DFT results

Crystal; Symmetry; System; Functional; Remark; Result
substitutional Si_(1−x)Te_x (Fd-3m, x = 3.12%, [Te] = 1.5×10²¹ cm⁻³); -; periodic array of neutral dopants, at the undoped r2SCAN lattice, no spin-orbit coupling; r²SCAN; not checked against measurements; "shift on doping of the lowest level into which the conduction band edge splits -0.311 eV; spectral weight of the lowest level into which the conduction band edge splits 75 %; shift on doping of the second-lowest level into which the conduction band edge splits 0.200 eV; spectral weight of the second-lowest level into which the conduction band edge splits 19 %"
the aqueous cleavage of the Si-Cl bond of Si(OSiH3)(OH)2-Cl (a cluster model of SiO2 with leftover Cl) by water (helped by HF); -; 3 further explicit waters, etchant at 1 mol/L, associative path; PBE0-D3(BJ)/SMD//B3LYP-D4; "this method missed its lab check; the change with temperature is unreliable"; log10 of the Eyring rate per bond in s⁻¹ (80 °C, 1 mol/L of etchant) 3.8
adlayer of dmbd on Ru(0001); -; 1.59 nm² cell, dmbd: 2,3-dimethylbutadiene; rev-vdW-DF2; not checked against measurements; "mean adsorption energy per adsorbate (negative if bound) (0.6 per nm²) -2.55 eV; mean adsorption energy per adsorbate (negative if bound) (1.3 per nm²) -2.47 eV; mean adsorption energy per adsorbate (negative if bound) (1.9 per nm²) -2.38 eV; mean adsorption energy per adsorbate (negative if bound) (2.5 per nm²) -2.27 eV"
SiGe; F-43m; recoiling Ge atom, bonded to 4 Si, 144-atom cell at 0 K, kicked along [0.75 0.4 1], 54° from pointing at a bonded neighbour, on a line that passes 1.3 Å from the Ge atom 3.7 Å ahead; r2SCAN molecular dynamics; -; "farthest excursion of the struck atom (after a recoil of 6.91 eV) 2.08 Å; farthest excursion of the struck atom (after a recoil of 8.29 eV) 2.39 Å; farthest excursion of the struck atom (after a recoil of 9.95 eV) 2.81 Å; farthest excursion of the struck atom (after a recoil of 11.9 eV) 3.41 Å; farthest excursion of the struck atom (after a recoil of 14.3 eV) 5.14 Å; farthest excursion of the struck atom (after a recoil of 17.2 eV) 5.44 Å"
dissociative (e,2e) ionization of gas-phase IrH(CO) to CO⁺ and neutral IrH; -; -; r2SCAN-D4//ωB97X-D3(BJ); "not checked against measurements; includes a large, rough spin-orbit shift"; thermochemical threshold energy at 0 K 16.64 eV
amorphous In-Ga-Zn-O (In:Ga:Zn = 1:4:1); -; "O vacancy (charge +1; the missing O was bonded to 2 Ga; nearest metals Ga at 1.9 Å, Ga at 2.4 Å, Zn at 2.7 Å, Ga at 2.9 Å and Zn at 3.0 Å)"; HSE06; "not checked against measurements; a learned potential made the glass"; energy relative to the mean of the two neighbouring charge states (positive if this form is never stable) 0.79 eV
amorphous indium zinc oxide with an atomic In:Zn ratio of 2:1; -; O atom (bonded to 1 In and 2 Zn at 1.88 to 2.10 Å), defect-free, quenched sample 1; r2SCAN with semicore states; "such values missed their lab check; a learned potential made the glass"; quadrupole coupling C_Q of ¹⁷O 4.15 MHz
O interstitial in amorphous In-Ga-O (In:Ga = 1:2); -; at a site where it rests at charge 0 as a peroxide ion, with O bonded to Ga at 1.95 Å, In at 2.31 Å, In at 2.54 Å, and O bonded to In at 2.19 Å, In at 2.22 Å, In at 2.49 Å; r²SCAN; "a learned potential made the glass; not checked against measurements, and a related check on crystals missed; the RPA puts such levels lower in energy; one site in one model"; transition level below conduction band (0/-2) 1.24 eV
N solute at the 52.2° asymmetric (3 -4 0)/(2 -11 10) boundary, Σ75, in FCC Ir; -; lowest arrangement found, 3.61 solute atoms per nm²; RPBE; "not checked against measurements; the solute changed the boundary's structure"; segregation energy from its most stable site in bulk Ir (negative if bound) (mean per solute atom) -1.88 eV
reaction AuBr(g) → Au(g) + Br(g); -; -; r2SCAN-D4//ωB97X-D3(BJ); "not checked against measurements; includes a large, rough spin-orbit shift"; bond dissociation energy at 0 K 2.74 eV
GaN; -; interstitial Li (Li(i)), charge +1, no free-carrier scattering, 1e20 defects/cm³; r2SCAN + T-matrix and Boltzmann transport; "this method missed its lab check on dopants that give free carriers; the defect's scattering is probably a little low"; "mean phonon-defect scattering rate (1 THz) 0.020 ns⁻¹; mean phonon-defect scattering rate (1.5 THz) 0.11 ns⁻¹; mean phonon-defect scattering rate (2 THz) 0.37 ns⁻¹; mean phonon-defect scattering rate (3 THz) 2.4 ns⁻¹; mean phonon-defect scattering rate (4 THz) 16 ns⁻¹; mean phonon-defect scattering rate (6 THz) 58 ns⁻¹"
gaseous GeCl⁻; -; triplet, anion of: chlorogermylidyne radical; r2SCAN-D4//ωB97X-D3(BJ); the singlet is spin-contaminated, so the true gap is probably about twice this; electronic energy of the singlet relative to the triplet 0.21 eV
Zn(iPr)2 adsorbed on hydroxylated α-Al2O3(0001), with 15.3 bridging OH per nm²; -; coverage 0.73 per nm², intact; r2SCAN+rVV10; -; "net Bader charge on the adsorbate -0.03 e; vacuum level shift on adsorption 0.60 eV"
CH3 adsorbed at the bare (100) face of cubic TaN, distorted; -; coverage 0.65 per nm², intact; r2SCAN+rVV10; "the thin slab distorts; the surface is metastable, as it has a lower form"; "deformation energy of the surface 0.41 eV; deformation energy of the adsorbate 0.42 eV; interaction energy of the deformed adsorbate and surface -3.38 eV; nonlocal dispersion term of the adsorption energy -0.15 eV; zero-point energy change on adsorption 0.13 eV; highest harmonic wavenumber of the adsorbate 3057 cm-1"
near-interface N vacancy in Si2N2O/Si(001); -; 0.4 Å into the Si from interface 2, at a site bonded to 3 Si; TASK; "one site in one model; a metastable level in HSE06; the same calculation in HSE06 missed its lab check"; transition level above valence band of Si (0/-1) 0.89 eV
amorphous In-Ga-Zn oxide (In:Ga:Zn = 1:2:1); -; "O atom (bonded to 2 In and 2 Zn; 3.06 Å from the defect) at an O vacancy holding one H (charge -1; as H on metal; the missing O was bonded to 1 In, 2 Ga and 1 Zn; nearest metals Zn at 1.8 Å, In at 2.2 Å, Ga at 2.4 Å, Ga at 3.1 Å and Zn at 3.4 Å)"; HSE06 on r2SCAN geometries; "such values missed their lab check; a learned potential made the glass; it may ionize in a larger cell; metals trap two of the electrons, and in HSE06 such forms are almost never as stable as charge +1"; quadrupole coupling C_Q of ¹⁷O -1.60 MHz
C; No. 227; substitutional Na (Na(C)), charge +1, 2 unpaired electrons, no free-carrier scattering, 1e20 defects/cm³; r2SCAN + T-matrix and Boltzmann transport; "this method missed its lab check on dopants that give free carriers; leaves out scattering by the defect's spin or reorientation; rough, as its spin state depends on the k-points"; "mean phonon-defect scattering rate from the force-constant change alone (4 THz) 2.3 ns⁻¹; mean phonon-defect scattering rate from the force-constant change alone (6 THz) 34 ns⁻¹; mean phonon-defect scattering rate from the force-constant change alone (8 THz) 680 ns⁻¹; mean phonon-defect scattering rate from the force-constant change alone (12 THz) 70 ns⁻¹; mean phonon-defect scattering rate from the force-constant change alone (16 THz) 140 ns⁻¹; mean phonon-defect scattering rate from the force-constant change alone (24 THz) 120 ns⁻¹"
m-HfO2; -; Al–H complex (Al(Hf)–H(i)), charge -1, spin 1/2, about C1 symmetry, nucleus: Hf with 7 O at 2.07 to 2.23 Å, 3.26 Å from the atom with the most spin; r2SCAN on HSE06 geometries; this charge is never the stable one; net spin on the atom (in its Voronoi cell) 0.137 electrons
4H-SiC; -; N–O complex (N(C)–O(i)), 4H polytype, charge +1, on the C site with 4 Si at 1.88 to 1.90 Å; r²SCAN; "such values missed their lab check; the frozen core may make Si's shifts 10 to 20% too large"; "initial-state Si 2p binding-energy shift from the perfect crystal (one atom 1.3 Å from the defect's centre) 1.16 eV; initial-state Si 2p binding-energy shift from the perfect crystal (one atom 1.8 Å from the defect's centre) 1.35 eV; initial-state Si 2p binding-energy shift from the perfect crystal (mean over 2 atoms 2.6 Å from the defect's centre) 0.86 eV; initial-state Si 2p binding-energy shift from the perfect crystal (mean over 2 atoms 3.1 Å from the defect's centre) 0.15 eV; initial-state Si 2p binding-energy shift from the perfect crystal (one atom 3.9 Å from the defect's centre) 0.23 eV"
HCl + SiH(OSiH3)3 → H2 + SiCl(OSiH3)3 (in water); -; undissociated molecules at 1 mol/L in pure water, no explicit solvent; PBE0-D3(BJ)/SMD//B3LYP-D4; checked against only a few measurements; Gibbs energy of reaction at 25 °C -73.6 kJ/mol
H2O2 + SiH2(SiH3)2 → SiH2(OOH)(SiH3) + SiH4 (in water); -; undissociated molecules at 1 mol/L in pure water, no explicit solvent; r2SCAN-D4/SMD//B3LYP-D4; checked against only a few measurements; Gibbs energy of reaction at 25 °C -50.4 kJ/mol
low-density amorphous structure of InGaZnO4 at 4.75 grams per cubic centimetre; -; "Ga atom (bonded to 4 O; 2.46 Å from the defect) at an O vacancy holding two H (charge +2; as one H on metal and a hydroxyl; the missing O was bonded to 2 In and 1 Zn; nearest metals In at 2.0 Å, Zn at 2.5 Å, Zn at 2.8 Å, Zn at 3.7 Å and Ga at 4.0 Å)"; r²SCAN; "not checked against measurements; a learned potential made the glass; includes a lasting rearrangement of the glass; without the cell's charged background, about 0.2 eV higher per unit of positive charge; with the core hole its sign may differ"; "initial-state Ga 1s binding-energy shift (relative to its element's mean in the defect-free film) 0.46 eV; initial-state Ga 1s binding-energy shift (relative to the same atom without the defect) 0.02 eV"
gas-phase dissociative ionization e⁻ + Sn(iPr)(NMe2)2 → Sn(iPr)(NMe2)⁺ + NMe2 + 2 e⁻; -; -; ωB97M-V//ωB97X-D3(BJ); not checked against measurements; thermochemical threshold energy at 0 K 8.35 eV
Si; No. 227; lattice Si atom given an initial recoil energy, bonded to 4 Si, 144-atom cell at 0 K, kicked along [1 0.31 -0.38], 56° from pointing at a bonded neighbour, on a line that passes 0.2 Å from the Si atom 4.5 Å ahead, one trajectory after a recoil of 17.2 eV; HSE06 on r2SCAN geometries; not checked against measurements; potential energy over the perfect crystal's (at the trajectory's highest frame) 15.61 eV